DFT results

NaInGeS₄ [P6₃, No. 173], at 4 GPa by DFT-LDA (remark: doubtful) -> hole eff. mass (directional harmonic avg.) 1.415 m₀
ordered In₀.₅Al₀.₅Sb [P3m1, No. 156] by GGA-PBEsol -> hole eff. mass (directional harmonic avg.) 0.083 m₀, G_H 23.99 GPa, Young's modulus (Voigt–Reuss–Hill average) 61.68 GPa, elastic constant C11 82.95 GPa, elastic constant C12 33.94 GPa
ordered GaTe₀.₅Se₀.₅ [P6̄m2, No. 187], under uniaxial strain of -0.8% in the [112̄0] direction by PBE+D3(BJ) (remark: doubtful: the gap is so narrow that the bands may be inverted) -> hole eff. mass (directional harmonic avg.) 0.098 m₀
cubic SrF₂ [Fm3̄m, No. 225], under biaxial strain of +0.8% in the (110) plane by PBE+D3(BJ) (remark: doubtful) -> hole eff. mass (directional harmonic avg.) 2.148 m₀